First-principles data

Formula & Case & Theory & Remark & log10 of the uptake rate ratio of Ru(0001) to SiO$_{2}$ at 150 °C & log10 of the uptake rate ratio of Ru(0001) to SiO$_{2}$ at 250 °C \\
\hline
bare Ru(0001) vs. a-SiO$_{2}$ (4.1 OH/nm²) & initial uptake of tricarbonyl(1,3-cyclohexadiene)ruthenium after the inhibitor butylphosphonic acid (100 Pa; a full layer wherever it stays), precursor at 10 Pa & transition-state theory on rev-vdW-DF2//r2SCAN+rVV10 (no better than guessing on published processes) & this method missed its lab check on sticking probabilities; first steps on ideal surfaces, not a film's selectivity; one patch of a glass that a learned potential made; the slab has a lower form; this approach missed its lab check on selectivity; uptake on Ru(0001) is rough; uptake on SiO2 is rough & -55.8 & -45.9 \\